Calculated properties

In3Al3SeSTe4 (Cm) / rev-vdW-DF2 / mixing energy relative to In₃Al₃S₂Te₄ and In₃Al₃Se₂Te₄ in the Cm structure: 0.864 meV/atom